Calculated properties

We ran PBEsol on Ti3TaW4 [Cmm2] and found that its Debye temperature derived from elastic moduli is 304.6 K. When Fe2Rh5AuAl4 [I4/mmm, No. 139] is calculated with MACE-MPA-0 (machine-learned potential) (remark: doubtful: it relaxed to a cell whose proportions differ from the given one's by over 8%), the Debye temperature derived from elastic moduli is 367.9 K. When Pd3NiGe8 [C2, No. 5] is calculated with PET-OMat-S (machine-learned potential), the Debye temperature derived from elastic moduli is 248.5 K. When Ga2SiTe [I-42d, No. 122] is calculated with PBEsol, the Debye temperature derived from elastic moduli is 288.5 K. We ran PBEsol on CaMg2Cu2 [C2/m, No. 12] and found that its Debye temperature derived from elastic moduli is 306.4 K. When CdPbAsSb [Cm, No. 8] is calculated with r²SCAN, the Debye temperature derived from elastic moduli is 160.6 K. We ran PBEsol on Hf3Mo2Pd [Cmmm, No. 65] and found that its Debye temperature derived from elastic moduli is 279.3 K. We ran SevenNet-l3i5 (machine-learned potential) on MoCoRhCu [I-4m2, No. 119] and found that its Debye temperature derived from elastic moduli is 328.7 K. We ran SevenNet-l3i5 (machine-learned potential) on MoPb3O8 [Immm, No. 71] and found that its Debye temperature derived from elastic moduli is 281.8 K. When Zr3MoHf2Ta2C4N4 [C2/m, No. 12] is calculated with PET-MAD-S 1.6 (machine-learned potential), the Debye temperature derived from elastic moduli is 534.0 K. We ran LDA on CaCu2Si [R-3m] and found that its Debye temperature derived from elastic moduli is 395.0 K. When MgAl2SeS3 [Cm, No. 8] is calculated with HSE06, the Debye temperature derived from elastic moduli is 340.7 K.